Formula & Case & Theory & Remark & Result \\
\hline
reaction Ni(iPr-amd)* → Ni(CH3CH(CH3)NC(CH3)NC(CH3)CH3)* + H* on Al/Ni-terminated NiAl(110) & iPr-amd: N,N'-diisopropylacetamidinate & harmonic transition-state theory on r2SCAN+rVV10//rev-vdW-DF2 & the same calculation in rev-vdW-DF2 missed its lab check on barriers & log10 of the rate constant of the forward reaction in s⁻¹ at 200 °C 1.4; log10 of the rate constant of the forward reaction in s⁻¹ at 300 °C 3.5; log10 of the rate constant of the forward reaction in s⁻¹ at 400 °C 5.0; log10 of the backward rate constant in site⁻¹ s⁻¹ at 300 °C and unit coverages 5.7 \\
reaction RhCl(PF3)2* + Si* → Rh(PF3)2* + SiCl* on the Rh(211) surface & - & harmonic transition-state theory on r2SCAN+rVV10//rev-vdW-DF2 & the same calculation in rev-vdW-DF2 missed its lab check on barriers; a bond is so stretched that an adsorbate may be little more than its pieces; the barrier may be far too high, as the path may not begin at the reactant's lowest pose; only an estimate, as no saddle converged; the slab's lower magnetic state isn't used; further bonds break past the saddle & log10 k$_{fwd}$ (s⁻¹ per site, unit coverages) at 200 °C -1.5; log10 k$_{fwd}$ (s⁻¹ per site, unit coverages) at 300 °C 0.9; log10 k$_{fwd}$ (s⁻¹ per site, unit coverages) at 400 °C 2.6 \\
reaction MoF5* + BH2* → MoF4* + BH2F* on Mo(110) precovered with 23.2 B per nm² & periodic surface cell of 1.12 square nanometres & harmonic transition-state theory on RPBE//rev-vdW-DF2 & a ligand has nearly left the adsorbed molecule; an adsorbed state may be short-lived; the barrier may be too low, as DFT didn't follow the whole path; only an estimate, as no saddle converged; further bonds break past the saddle & log10 k$_{fwd}$ (s⁻¹ per site, unit coverages) at 200 °C 2.4; log10 k$_{fwd}$ (s⁻¹ per site, unit coverages) at 300 °C 4.1; log10 k$_{fwd}$ (s⁻¹ per site, unit coverages) at 400 °C 5.3 \\
H transfer to the surface, AlH$_{2}$(CH$_{3}$CH(CH$_{3}$)O)* → AlH(CH$_{3}$CH(CH$_{3}$)O)* + H*, on Al-terminated Al$_{3}$Ti(110) & - & harmonic transition-state theory on rev-vdW-DF2 & this method missed its lab check on barriers & log10 of the rate constant of the forward reaction in s⁻¹ at 200 °C 9.8; log10 of the rate constant of the forward reaction in s⁻¹ at 300 °C 10.4; log10 of the rate constant of the forward reaction in s⁻¹ at 400 °C 10.9; log10 of the backward rate constant in site⁻¹ s⁻¹ at 300 °C and unit coverages 10.4; log10 γ at 300 °C, γ = reaction probability per gas-surface collision 0.0 \\
WO(C$_{2}$H$_{4}$)F$_{3}$(ads) → WOF$_{3}$(ads) + C$_{2}$H$_{4}$(ads) on W(110) & - & harmonic transition-state theory on rev-vdW-DF2 & this method missed its lab check on barriers & log10 of the rate constant of the forward reaction in s⁻¹ at 200 °C 9.7; log10 of the rate constant of the forward reaction in s⁻¹ at 300 °C 10.3; log10 of the rate constant of the forward reaction in s⁻¹ at 400 °C 10.8; log10 of the backward rate constant in site⁻¹ s⁻¹ at 300 °C and unit coverages 2.9 \\
the reaction Si2H6* → 2 SiH3* on Ni/Si-terminated NiSi(111) & - & harmonic transition-state theory on r2SCAN+rVV10//rev-vdW-DF2 & the same calculation in rev-vdW-DF2 missed its lab check on barriers & log10 of the rate constant of the forward reaction in s⁻¹ at 200 °C 7.5; log10 of the rate constant of the forward reaction in s⁻¹ at 300 °C 8.5; log10 of the rate constant of the forward reaction in s⁻¹ at 400 °C 9.1; log10 of the backward rate constant in site⁻¹ s⁻¹ at 300 °C and unit coverages -5.5; log10 γ at 300 °C, γ = reaction probability per gas-surface collision -3.2 \\
reaction Al(dmap)(CH3)* → Al(CH3)* + dmap* on Cu(111) & dmap: 1-dimethylamino-2-propoxide & harmonic transition-state theory on RPBE//rev-vdW-DF2 & the saddle has no imaginary mode on a rigid slab; DFT didn't follow the whole path & log10 of the rate constant of the forward reaction in s⁻¹ at 200 °C -7.9; log10 of the rate constant of the forward reaction in s⁻¹ at 300 °C -4.3; log10 of the rate constant of the forward reaction in s⁻¹ at 400 °C -1.8; log10 of the backward rate constant in site⁻¹ s⁻¹ at 300 °C and unit coverages 6.3 \\
the reaction Ru(EtCp)2* → Ru(EtCp)* + (EtCp)* on Ru/Si-terminated CsCl-type RuSi(110) & - & harmonic transition-state theory on RPBE//rev-vdW-DF2 & the saddle is mainly another motion than the bond's breaking; the reactant is unbound in this method, so this means little & log10 of the rate constant of the forward reaction in s⁻¹ at 200 °C -13.0; log10 of the rate constant of the forward reaction in s⁻¹ at 300 °C -8.4; log10 of the rate constant of the forward reaction in s⁻¹ at 400 °C -5.2 \\